Computed values

## MnAl (Pm-3m)
SCAN+rVV10 results
density of states within about 0.2 eV of the Fermi energy: 0.520 states/eV per atom
mean Fermi velocity ⟨vF⟩: 5.268 10⁵ m/s
spin polarization around the Fermi energy: -44.66 %
maximum atom-resolved spin moment: 3.345 Bohr magnetons
experiment: MnAl (τ, P4/mmm): ordered moment = 1.94 μB (for Mn)

## trigonal In4Al2N3Sb3 (P3m1)
MACE-MPA-0 (machine-learned potential) results
volume per atom: 22.9 A^3/atom

## GaGe2Bi (I-42d)
PET-OMat-S (machine-learned potential) results
Hill-averaged shear modulus GH: 24.43 GPa
Hill-averaged Young's modulus: 61.15 GPa
stiffness matrix element C11: 61.32 GPa
stiffness matrix element C12: 30.22 GPa
stiffness matrix element C13: 29.58 GPa
stiffness matrix element C33: 68.22 GPa

## monoclinic InGa2AlSbP3 (Pm)
DFT (r2SCAN) results
mass density: 4.364 g/cm3
nearest-neighbor distance averaged over all atoms: 2.420 angstrom
lattice parameter a: 6.638 angstrom
cell parameter along the b axis: 4.041 angstrom
c-axis lattice parameter: 7.036 angstrom
interaxial angle β in the conventional cell: 90.04 °